Simulation summary

We ran scalar-relativistic r²SCAN on a free pair of neutral calcium and osmium atoms (lowest electronic state found, classical scattering, repulsive part of the potential, Os projectile on a stationary Ca target, lab-frame energy) (remark: not checked against measurements) and found that its stopping cross section due to elastic nuclear collisions at 575 eV is 671 eV Å², its stopping cross section due to elastic nuclear collisions at 1724 eV is 1300 eV Å², its stopping cross section due to elastic nuclear collisions at 5746 eV is 2450 eV Å² and its stopping cross section due to elastic nuclear collisions at 17239 eV is 3870 eV Å².
When a free pair of neutral molybdenum and mercury atoms (lowest electronic state found, classical scattering, repulsive part of the potential, Hg projectile on a stationary Mo target, lab-frame energy) is calculated with scalar-relativistic r²SCAN (remark: not checked against measurements), the stopping cross section due to elastic nuclear collisions at 309 eV is 743 eV Å², the stopping cross section due to elastic nuclear collisions at 927 eV is 1430 eV Å², the stopping cross section due to elastic nuclear collisions at 3091 eV is 2770 eV Å² and the stopping cross section due to elastic nuclear collisions at 9272 eV is 4650 eV Å².
We ran scalar-relativistic r²SCAN on a free pair of neutral magnesium and lutetium atoms (lowest electronic state found, classical scattering, repulsive part of the potential, Mg projectile on a stationary Lu target, lab-frame energy) (remark: not checked against measurements) and found that its stopping cross section due to elastic nuclear collisions at 114 eV is 93.1 eV Å², its stopping cross section due to elastic nuclear collisions at 342 eV is 160 eV Å², its stopping cross section due to elastic nuclear collisions at 1139 eV is 272 eV Å² and its stopping cross section due to elastic nuclear collisions at 3417 eV is 411 eV Å².
We ran scalar-relativistic r²SCAN on a free pair of neutral zinc and tin atoms (lowest electronic state found, classical scattering, repulsive part of the potential, Zn projectile on a stationary Sn target, lab-frame energy) (remark: not checked against measurements) and found that its stopping cross section due to elastic nuclear collisions at 155 eV is 315 eV Å², its stopping cross section due to elastic nuclear collisions at 465 eV is 609 eV Å², its stopping cross section due to elastic nuclear collisions at 1551 eV is 1110 eV Å² and its stopping cross section due to elastic nuclear collisions at 4652 eV is 1750 eV Å².
We ran scalar-relativistic r²SCAN on a free pair of neutral boron and manganese atoms (lowest electronic state found, classical scattering, repulsive part of the potential, Mn projectile on a stationary B target, lab-frame energy) (remark: not checked against measurements) and found that its stopping cross section due to elastic nuclear collisions at 608 eV is 294 eV Å², its stopping cross section due to elastic nuclear collisions at 1825 eV is 498 eV Å², its stopping cross section due to elastic nuclear collisions at 6082 eV is 716 eV Å² and its stopping cross section due to elastic nuclear collisions at 18246 eV is 858 eV Å².
We ran scalar-relativistic r²SCAN on a free pair of neutral iron and mercury atoms (lowest electronic state found, classical scattering, repulsive part of the potential, Hg projectile on a stationary Fe target, lab-frame energy) (remark: not checked against measurements) and found that its stopping cross section due to elastic nuclear collisions at 459 eV is 723 eV Å², its stopping cross section due to elastic nuclear collisions at 1378 eV is 1350 eV Å², its stopping cross section due to elastic nuclear collisions at 4592 eV is 2530 eV Å² and its stopping cross section due to elastic nuclear collisions at 13776 eV is 4230 eV Å².
We ran scalar-relativistic r²SCAN on an isolated pair of neutral Cu and Rb atoms (lowest electronic state found, classical scattering by the repulsive part of the potential, Rb striking Cu at rest, by laboratory energy) (remark: not checked against measurements) and found that its stopping cross section due to elastic nuclear collisions at 234 eV is 438 eV Å², its stopping cross section due to elastic nuclear collisions at 703 eV is 824 eV Å², its stopping cross section due to elastic nuclear collisions at 2345 eV is 1560 eV Å² and its stopping cross section due to elastic nuclear collisions at 7035 eV is 2430 eV Å².
When an isolated pair of neutral Mn and Sr atoms (lowest electronic state found, classical scattering by the repulsive part of the potential, Mn striking Sr at rest, by laboratory energy) is calculated with scalar-relativistic r²SCAN (remark: not checked against measurements), the stopping cross section due to elastic nuclear collisions at 163 eV is 292 eV Å², the stopping cross section due to elastic nuclear collisions at 488 eV is 552 eV Å², the stopping cross section due to elastic nuclear collisions at 1627 eV is 1020 eV Å² and the stopping cross section due to elastic nuclear collisions at 4881 eV is 1530 eV Å².
We ran scalar-relativistic r²SCAN on a free pair of neutral bromine and iodine atoms (lowest electronic state found, classical scattering, repulsive part of the potential, I projectile on a stationary Br target, lab-frame energy) (remark: not checked against measurements) and found that its stopping cross section due to elastic nuclear collisions at 259 eV is 656 eV Å², its stopping cross section due to elastic nuclear collisions at 776 eV is 1220 eV Å², its stopping cross section due to elastic nuclear collisions at 2588 eV is 2220 eV Å² and its stopping cross section due to elastic nuclear collisions at 7765 eV is 3470 eV Å².
When a free pair of neutral carbon and vanadium atoms (lowest electronic state found, classical scattering, repulsive part of the potential, C projectile on a stationary V target, lab-frame energy) is calculated with scalar-relativistic r²SCAN (remark: not checked against measurements), the stopping cross section due to elastic nuclear collisions at 124 eV is 70.6 eV Å², the stopping cross section due to elastic nuclear collisions at 371 eV is 124 eV Å², the stopping cross section due to elastic nuclear collisions at 1236 eV is 183 eV Å² and the stopping cross section due to elastic nuclear collisions at 3707 eV is 219 eV Å².
We ran scalar-relativistic r²SCAN on a free pair of neutral silicon and antimony atoms (lowest electronic state found, classical scattering, repulsive part of the potential, Si projectile on a stationary Sb target, lab-frame energy) (remark: not checked against measurements; the basis may hold a barely bound electron too tightly) and found that its stopping cross section due to elastic nuclear collisions at 3692 eV is 665 eV Å².
When a free pair of neutral aluminum and scandium atoms (lowest electronic state found, classical scattering, repulsive part of the potential, Sc projectile on a stationary Al target, lab-frame energy) is calculated with scalar-relativistic r²SCAN (remark: not checked against measurements), the stopping cross section due to elastic nuclear collisions at 267 eV is 405 eV Å², the stopping cross section due to elastic nuclear collisions at 800 eV is 656 eV Å², the stopping cross section due to elastic nuclear collisions at 2666 eV is 950 eV Å² and the stopping cross section due to elastic nuclear collisions at 7999 eV is 1250 eV Å².